RPBE gives intermetallic Cr3Ir2Au2 (0 0 1) [I4/mmm] (slab: large) an adsorption energy of CO by RPBE of -0.18 eV.

RPBE predicts that a (0001) slab of rhodium telluride (RhTe) [P-3m1] has an adsorption energy of CO by RPBE of -0.06 eV.

RPBE gives intermetallic KAg2Au3 (10-10) [P6/mmm] (remark: relaxed again to a volume 8% larger than its try's) an adsorption energy of CO by RPBE of -0.49 eV.

RPBE predicts that the (01-12) surface of Sc4Hf3WN8 [R-3m] has an adsorption energy of CO by RPBE of -1.76 eV.